Simulation summary

r²SCAN gives TiVN<sub>2</sub> (R-3m, rhombohedral) (-2.4% uniaxial strain along [11-20]) a volume of 9 Å3/atom.
r2SCAN+rVV10 gives HfScIr<sub>2</sub> (P4<sub>2</sub>/mmc, tetragonal) a formation energy per atom of -1.0 eV/atom.
PET-OMat-S (machine-learned potential) gives Nb5Mn (P4/mmm) a compression modulus of 185 GPa.
rev-vdW-DF2 predicts that Mg<sub>2</sub>Al<sub>2</sub>S<sub>3</sub>Te<sub>2</sub> (P-3m1, trigonal) has a formation energy per atom of -1.1 eV/atom.
r2SCAN+SOC gives Nb<sub>5</sub>C<sub>4</sub>N (R-3m, rhombohedral) a calculated band gap of 0.0 eV.
GGA-PBEsol predicts that La<sub>4</sub>GeP<sub>2</sub>Se (P-1, triclinic) has a near-Fermi-level density of states (DOS, window half-width ≈ 0.4 eV) of 0.356 states/eV per atom and an energy relative to the P2/m ordering of 12.21 meV per atom.
revM06 gives Mg2SbN3 (C2/c) a calculated band gap of 4.5 eV.
HSE06 predicts that ScY2GaN4 (Cmmm) has a calculated band gap of 1.7 eV.